First-principles data

Q: What does r²SCAN give for rhombohedral BaNiBr$_{6}$ [#166]?
A: The volumetric mass density is 4.772 g/cm^3, the nearest-neighbor distance averaged over all atoms is 2.524 Å, the a-axis length is 10.02 Å, the c-axis length is 8.114 Å and the average distance from the Br site to its first coordination shell is 2.411 Å.

Q: What does r²SCAN give for tetragonal Pt$_{5}$Zn [#123]?
A: The volumetric mass density is 19.30 g/cm^3, the nearest-neighbor distance averaged over all atoms is 2.719 Å, the a-axis length is 2.775 Å, the c-axis length is 11.63 Å and the average of the 12 shortest interatomic distances from the Zn site is 2.700 Å.

Task: estimate the HSE result for trigonal Zn$_{3}$Cd$_{2}$HgTe$_{6}$ [#156].
Answer: volumetric mass density 5.975 g/cm^3, nearest-neighbor distance averaged over all atoms 2.718 Å, a-axis length 4.487 Å, c-axis length 22.11 Å and average of the 4 shortest interatomic distances from the Zn site 2.702 Å

Task: estimate the r²SCAN result for trigonal ScTi$_{3}$Sb$_{2}$P$_{2}$ [#156].
Answer: volumetric mass density 5.429 g/cm^3, nearest-neighbor distance averaged over all atoms 2.574 Å, a-axis length 3.682 Å, c-axis length 12.87 Å and average of the 3 shortest interatomic distances from the Sc site 2.587 Å

Q: What does r²SCAN give for orthorhombic ScHf$_{2}$N$_{2}$ [#71]?
A: The volumetric mass density is 10.17 g/cm^3, the nearest-neighbor distance averaged over all atoms is 2.224 Å, the a-axis length is 3.248 Å, the cell parameter along the b axis is 4.446 Å, the c-axis length is 9.723 Å and the average of the 4 shortest interatomic distances from the Hf site is 2.216 Å.

Q: What does r²SCAN give for tetragonal HfCuGe [#129]?
A: The volumetric mass density is 10.99 g/cm^3, the nearest-neighbor distance averaged over all atoms is 2.570 Å, the a-axis length is 3.764 Å, the c-axis length is 6.709 Å and the average of the 9 shortest interatomic distances from the Hf site is 2.868 Å.

Q: What does r²SCAN give for rhombohedral BaPdHgGa [#160]?
A: The volumetric mass density is 8.167 g/cm^3, the nearest-neighbor distance averaged over all atoms is 2.889 Å, the a-axis length is 4.526 Å, the c-axis length is 17.68 Å and the average of the 6 shortest interatomic distances from the Hg site is 2.875 Å.

Task: estimate the HSE result for orthorhombic LaAlTa$_{2}$O$_{8}$ [#44].
Answer: volumetric mass density 6.923 g/cm^3, nearest-neighbor distance averaged over all atoms 1.908 Å, a-axis length 6.372 Å, cell parameter along the b axis 7.003 Å, c-axis length 7.050 Å and average of the 6 shortest interatomic distances from the La site 2.399 Å

Q: What does r²SCAN give for trigonal SnZn$_{4}$Te$_{5}$ [#156]?
A: The volumetric mass density is 5.389 g/cm^3, the nearest-neighbor distance averaged over all atoms is 2.681 Å, the a-axis length is 4.313 Å, the c-axis length is 38.95 Å and the average of the 4 shortest interatomic distances from the Sn site is 3.134 Å.

Q: What does r²SCAN give for monoclinic ordered Ta$_{0.5}$Nb$_{0.5}$W$_{0.5}$Mo$_{1.5}$ [#6]?
A: The volumetric mass density is 12.62 g/cm^3, the nearest-neighbor distance averaged over all atoms is 2.751 Å, the a-axis length is 4.524 Å, the cell parameter along the b axis is 3.195 Å, the c-axis length is 7.152 Å and the β (conventional cell) is 108.4 °.

Q: What does r²SCAN give for Li2ScGaS4 [I-4]?
A: The volumetric mass density is 2.477 g/cm^3, the nearest-neighbor distance averaged over all atoms is 2.349 Å, the a-axis length is 5.629 Å, the c-axis length is 10.87 Å and the average of the 4 shortest interatomic distances from the S site is 2.412 Å.

Task: estimate the r²SCAN result for cubic NbO [#221] (+2% isotropic strain within the (110) plane).
Answer: volumetric mass density 7.045 g/cm^3, nearest-neighbor distance averaged over all atoms 2.116 Å, distance from oxygen to the closest atom in its first coordination shell 2.116 Å, largest O–ligand distance in the first coordination shell 2.151 Å and strain along the (110) plane normal -1.382 %
Experimentally, unstrained NbO (Pm-3m) has a density of 7.3 g/cm³ (X-ray).

Task: estimate the r²SCAN result for tetragonal NbTi$_{2}$AlB [#123].
Answer: volumetric mass density 4.787 g/cm^3, nearest-neighbor distance averaged over all atoms 2.308 Å, a-axis length 4.239 Å, c-axis length 4.370 Å and average of the 2 shortest interatomic distances from the Nb site 2.185 Å

Q: What does r²SCAN give for monoclinic Ta$_{2}$W$_{2}$Ti [#12]?
A: The volumetric mass density is 15.37 g/cm^3, the nearest-neighbor distance averaged over all atoms is 2.776 Å, the a-axis length is 13.34 Å, the cell parameter along the b axis is 4.541 Å, the c-axis length is 2.796 Å and the β (conventional cell) is 97.48 °.

Q: What does r²SCAN give for BeAl2SiP4 [I-42m]?
A: The volumetric mass density is 2.393 g/cm^3, the nearest-neighbor distance averaged over all atoms is 2.259 Å, the a-axis length is 5.295 Å, the c-axis length is 10.64 Å and the average of the 4 shortest interatomic distances from the P site is 2.298 Å.

Task: estimate the HSE result for rhombohedral Cd$_{2}$Mg$_{4}$S$_{5}$Se [#160].
Answer: volumetric mass density 3.211 g/cm^3, nearest-neighbor distance averaged over all atoms 2.474 Å, a-axis length 4.101 Å, c-axis length 59.80 Å and average of the 4 shortest interatomic distances from the Mg site 2.484 Å